free-standing HfO2 slab (parent phase: monoclinic P21/c, orientation: (011), cation layers: 7), bare by r2SCAN+rVV10 (remark: not checked against measurements) => d_1,2 (cation layers numbered from the higher-E_vac surface) 2.037 angstrom, d_2,3 (cation layers numbered from the higher-E_vac surface) 1.542 angstrom, d_3,4 (cation layers numbered from the higher-E_vac surface) 2.150 angstrom, d_4,5 (cation layers numbered from the higher-E_vac surface) 1.488 angstrom, d_5,6 (cation layers numbered from the higher-E_vac surface) 2.268 angstrom, d_6,7 (cation layers numbered from the higher-E_vac surface) 1.256 angstrom